DFT results

r²SCAN+rVV10 predicts that tetragonal La₅PtTe₄ [I4/mmm, tetragonal] has an intraband plasma frequency of 2.47 eV, a Fermi velocity v_F (rms) of 3.18 ×10⁵ m/s, a ρ·λ of 28.5 ×10⁻¹⁶ Ω m², a minimum plasma energy ħω_p of 1.59 eV, a largest principal plasma frequency of 2.81 eV and an electrical resistivity times electron mean free path (ρ·λ) for transport along the best axis of 23.4 ×10⁻¹⁶ Ω m².
r2SCAN gives Zr2SbS [R3m] a ratio of absorption cross-section to particle volume for a small sphere suspended in water at wavelengths of 400 to 700 nm of 15 μm²/μm³ and a ratio of absorption cross-section to particle volume for a small sphere suspended in water at wavelengths of 700 to 1350 nm of 5.3 μm²/μm³.
r²SCAN+rVV10 shifted to the HSE06 gap predicts that monoclinic CaCeAg₂Cl₈ [P2/m, monoclinic] has a calculated absorption onset energy minus bandgap of 0.02 eV, an E_onset (direct absorption, α = 10/μm) of 1.69 eV, a direct absorption coefficient at 589 nm of 17 per μm and a photovoltaic efficiency limit of a 0.5 μm film from direct optical transitions of 31.8 %.
r2SCAN gives V5P3N [P63/mcm] a resistivity–mean free path product along the worst axis of 25.2 ×10⁻¹⁶ Ω m².
r²SCAN+rVV10 shifted to the HSE06 gap predicts that SrAl2Br8 [P2/c] has an E_onset (direct absorption, α = 1/μm) of 5.43 eV, a calculated absorption onset energy minus bandgap of 0.18 eV, an E_onset (direct absorption, α = 10/μm) of 6.42 eV, a direct absorption coefficient at 589 nm of 0.00 per μm and a photovoltaic efficiency limit of a 0.5 μm film from direct optical transitions of 0.0 %.
r²SCAN+rVV10 predicts that the 119Sn Mössbauer spectrum of Ca3SnBr8 [R-3m] has a Sn Mössbauer isomer shift with respect to CaSnO₃ or SnO₂ of 4.26 mm/s, a QS(Sn) of -0.20 mm/s, an electric field gradient V_zz at Sn of 2.44 ×10²¹ V/m² and a quadrupole asymmetry parameter for tin of 0.00.
r2SCAN gives tetragonal ordered Hf₀.₅Zr₁.₅Zn [P4/mmm, tetragonal] an E_form of -0.20 eV per atom.
r2SCAN predicts that Ba2AmTiO6 [Fm-3m] has a calculated VBM–CBM gap of 0.97 eV.
HSE06 gives orthorhombic ZnScInSe₃ [Cmcm, orthorhombic] a calculated VBM–CBM gap of 1.75 eV.
r²SCAN+U gives LiNbO3-type MnSnO₃ an average atomic basin volume of manganese from Bader analysis of 10.4 Å^3, an average atomic basin volume of tin from Bader analysis of 10.0 Å^3 and an average atomic basin volume of oxygen from Bader analysis of 12.9 Å^3.
r2SCAN predicts that hexagonal InHf₄N₃ [P6₃/mmc, hexagonal] has a d_NN(Hf–N) of 2.22 Å and a d_NN(In–Hf) of 3.08 Å.
r2SCAN predicts that Ho3Os [Pnma] has a DOS at E_F with SOC of 0.62 per eV per atom.
r2SCAN gives tetragonal RhZn₃ [I4/mmm, tetragonal] (remark: metallic, and in good metals electrons carry most of the heat) a ratio of bulk to shear moduli (K/G) of 3.08, a longitudinal acoustic velocity of 4.83 km s⁻¹, a transverse elastic wave velocity v_t of 2.30 km s⁻¹, an average sound velocity of 2.59 km s⁻¹, a characteristic Debye temperature Θ of 324 K and a lower limit of lattice thermal conductivity of 0.93 W/(m K).
r2SCAN gives triclinic Ba₂PbO₃ [P1̄, triclinic] an electric field gradient V_zz at Pb of -40.1 ×10²¹ V/m² and a quadrupole asymmetry parameter for lead of 0.38.
r2SCAN predicts that AgGa5Sn [P4/mmm] has a silver 4d density of states at the Fermi energy per eV per silver atom of 0.090, a gallium 4s density of states at the Fermi energy per eV per gallium atom of 0.14, a gallium 4p density of states at the Fermi energy per eV per gallium atom of 0.30, a tin 5s density of states at the Fermi energy per eV per tin atom of 0.10 and a tin 5p density of states at the Fermi energy per eV per tin atom of 0.40.
r2SCAN gives hexagonal Sc₅Ru₃ [P6₃/mcm, hexagonal] an avg. Bader charge (Sc) of 1.40 e and an avg. Bader charge (Ru) of -2.33 e.
r²SCAN with spin–orbit coupling gives triclinic KVH₂Cl₈ [P1̄, triclinic] a spin-splitting energy ΔE (VB) of 0.00 meV, a linear spin-splitting coefficient for holes of 0.00 eV Å, a conduction-band spin splitting of 0.00 meV and a coefficient α of the linear-in-k spin splitting in the conduction band of 0.00 eV Å.
r2SCAN gives orthorhombic LaCu₆In₆ [Immm, orthorhombic] a density of states at the Fermi energy of 0.24 per eV per atom.
r2SCAN predicts that orthorhombic La₃NiZn₃ [Imm2, orthorhombic] has a bare Drude plasma energy of 2.65 eV, a minimum principal-axis bare plasma energy ħω_p,min of 2.05 eV, a lowest plasmon energy of 11.95 eV, a LSPR quality factor −ε′/ε″ (λ = 633 nm) of 0.41, an α_s (opaque sample) of 36 % and a visible transmittance T_vis at a film thickness of 10 nm of 28 %.
r2SCAN gives tetragonal SrPdGaGe₂ [I4̄m2, tetragonal] a CIE 1976 lightness of 78, a colour parameter a* of -1, a CIELAB yellow-blue coordinate b* of 2 and a chroma C* of 2.
r2SCAN predicts that hexagonal YbCuSi [P6₃/mmc, hexagonal] (remark: metallic, and in good metals electrons carry most of the heat) has a ratio of bulk to shear moduli (K/G) of 1.70, a longitudinal acoustic velocity of 4.28 km s⁻¹, a transverse elastic wave velocity v_t of 2.45 km s⁻¹, an average sound velocity of 2.73 km s⁻¹, a characteristic Debye temperature Θ of 306 K and a lower limit of lattice thermal conductivity of 0.73 W/(m K).
r²SCAN+rVV10 predicts that monoclinic C₁₂H₁₆N₄NiO₄S [C2/c, monoclinic] has an electric field gradient V_zz at Ni of -4.46 ×10²¹ V/m², a quadrupole asymmetry parameter for nickel of 0.95, a modulus of the nickel nuclear quadrupole coupling e²Qq/h of 17.5 MHz, a highest nuclear quadrupole resonance frequency of nickel of 9.96 MHz, an electric field gradient V_zz at S of 0.65 ×10²¹ V/m² and a quadrupole asymmetry parameter for sulfur of 0.67.
HSE06 gives triclinic C₆H₉N₃S [P1̄, triclinic] a calculated VBM–CBM gap of 3.74 eV.
r2SCAN predicts that tetragonal Nb₁₄VRu [P4/mmm, tetragonal] has an average atomic basin volume of niobium from Bader analysis of 17.5 Å^3, an average atomic basin volume of vanadium from Bader analysis of 14.0 Å^3 and an average atomic basin volume of ruthenium from Bader analysis of 20.7 Å^3.
r²SCAN shifted to the HSE06 gap predicts that tetragonal Ba₄CaZr₅O₁₅ [I4̄2m, tetragonal] has a n_⊥c (λ = 589 nm) of 2.07 and a refractive index n_c at 589 nm of 2.08.
r2SCAN predicts that orthorhombic Ti₂AgGa₃ [Imm2, orthorhombic] has a density of states at the Fermi energy of 0.33 per eV per atom.
r²SCAN with spin–orbit coupling predicts that triclinic FrCuCl₆ [P1̄, triclinic] has an E_g (r2SCAN+SOC) of 0.80 eV.
r2SCAN gives orthorhombic Li₂ZnGeO₄ [Pmn2₁, orthorhombic] a number of 3d electrons per zinc atom in filled states of 9.9, a VBM-referenced center of mass of the occupied Zn 3d partial DOS of -3.74 eV, a number of 4s electrons per germanium atom in filled states of 0.5, a VBM-referenced center of mass of the occupied Ge 4s partial DOS of -6.48 eV, a number of 4p electrons per germanium atom in filled states of 1.0 and a VBM-referenced center of mass of the occupied Ge 4p partial DOS of -3.56 eV.
r2SCAN predicts that WC-type MoC has an intraband plasma frequency of 4.23 eV, a Fermi velocity v_F (rms) of 6.10 ×10⁵ m/s, a ρ·λ of 17.2 ×10⁻¹⁶ Ω m², a minimum plasma energy ħω_p of 3.90 eV, a largest principal plasma frequency of 4.39 eV and an electrical resistivity times electron mean free path (ρ·λ) for transport along the best axis of 15.9 ×10⁻¹⁶ Ω m².
r2SCAN predicts that hexagonal Y₂PtAs₂ [P6₃mc, hexagonal] has an atomic volume of 22.2 Å³ per atom.
r²SCAN+rVV10 shifted to the HSE06 gap predicts that AgNbBr6 [R-3] has a n_⊥c (λ = 589 nm) of 3.43 and a refractive index n_c at 589 nm of 4.28.
r²SCAN+rVV10 gives triclinic C₁₄H₁₃Ag₂NO₅P₂ [P1̄, triclinic] a modulus of elasticity in shear of 4.4 GPa, an elastic modulus of 11.8 GPa, a Poisson's ratio ν of 0.36, a volumetric mass density of 2.30 g cm⁻³, a bulk modulus of 12.7 GPa and an elastic anisotropy index Aᵁ of 6.2.